According to r2SCAN+rVV10, (1-ethyl-1,4-cyclohexadiene)(ethylbenzene)ruthenium adsorbed on OH-terminated amorphous HfO$_{2}$ (6.7 OH nm⁻²) (1.19 nm² cell) (remark: crowded by its periodic images; one patch of a glass that a learned potential made) has a shortest hydrogen–hafnium distance, from the molecule to the surface of 2.99 Å, a maximum Ru-C bond elongation upon adsorption of 3 % and a sum of the Bader net atomic charges over the adsorbed molecule of 0.03 e.